Computed values

1. [Cu(NH2OH)(OH)(H2O)3]⁺ cation in water, square pyramidal, doublet, ligand bound by 1 amine N, protonated at O on N; ligand, in any protonation state: hydroxylamine: B3LYP-D4/C-PCM with no outer waters bond length from Cu to the ligand's amine N 2.049 Å, bond length from Cu to hydroxide 1.921 Å, shortest bond length from Cu to water 2.048 Å, longest bond length from Cu to water 2.311 Å
2. B2H6 adsorbed on bare RuAl(110), coverage 1.00 per nm², intact: rev-vdW-DF2 (remark: at best metastable, as a reacted form is lower in r2SCAN+rVV10) shortest bond from adsorbate B to surface Ru 2.23 Å
3. amorphous GaZnO_x (Ga/Zn = 5/1), O atom (bonded to 3 Ga; 2.87 Å from the defect) at an O vacancy (charge +2; the missing O was bonded to 3 Ga and 1 Zn; nearest metals Ga at 1.9 Å, Zn at 2.4 Å, Ga at 2.4 Å, Ga at 2.5 Å and Ga at 3.2 Å): r2SCAN (remark: such values missed their lab check; a learned potential made the glass) quadrupole coupling C_Q of ¹⁷O 4.56 MHz, field-gradient asymmetry η 0.60
4. khatyrkite (copper dialuminide), manganese-on-copper substitution: PBEsol (remark: not checked against measurements) relaxation volume -1.0 Å³, local moment on the solute 1.1 μB, change in the total moment from the defect 1.3 μB, slope of the formation energy with tensile biaxial strain in the (001) plane -25 meV/%, slope of the formation energy with tensile strain under uniaxial stress along [100] -8 meV/%
5. layered hexagonal AlN co-doped with 8.33 cat% Mg and 8.33 cat% Ti, held flat, in-plane lattice fixed to that of wurtzite (0001) at 0% biaxial strain, one Al40Mg4Ti4N48 special quasirandom structure: r²SCAN+rVV10 mean Bader charge of Al 2.53 e, mean Bader charge of Mg 1.70 e, mean Bader charge of Ti 2.05 e, mean Bader charge of N -2.42 e
6. orthorhombic (oIII, Pca2_1) ZrO2 with 3.12% of its oxygen sites left vacant without charge compensation, stress-free Zr32O62 supercell, uniform polarization switching through the Pbcm phase, oxygen passing through the cation planes: r2SCAN (remark: the same calculation in r2SCAN+rVV10 missed its lab check; real films switch at far lower fields) intrinsic coercive field from the path's steepest slope (forward) 13.4 MV/cm, intrinsic coercive field from the path's steepest slope (backward) 13.3 MV/cm
7. gas-phase dissociative electron attachment e⁻ + MoCl4(NMe2) → MoCl3(NMe2) + Cl⁻: r²SCAN-D4//ωB97X-D3(BJ) (remark: not checked against measurements) thermochemical threshold energy at 0 K -0.99 eV
8. Ti-site co-substituted SrTiO3 perovskite (1 Mg + 1 W, 4-f.u. cell), lowest arrangement found, stress-free, space group P-1, pseudocubic axes a ≤ b ≤ c, single domain at 0 K and fixed strain: PBEsol (remark: the same calculation in r2SCAN+rVV10 missed its lab check; functionals disagree over twofold along one direction; omits the quantum motion that keeps real SrTiO3 non-polar) lowest principal static permittivity 136, middle principal static permittivity 268, highest principal static permittivity 290